First-principles data

Task: estimate the DFT (PBEsol) result for KYIn₂I₃Cl₃ (P1) (remark: doubtful: the cell and its end members may not have kept one structure).
Answer: energy of mixing from KYIn2Cl6 and KYIn2I6 in the R3 structure -1.576 meV/atom

Q: What does r2SCAN meta-GGA give for KYIn2I2Cl4 (P1) (remark: doubtful: the cell and its end members may not have kept one structure)?
A: The energy of mixing from KYIn2Cl6 and KYIn2I6 in the R3 structure is -1.149 meV/atom.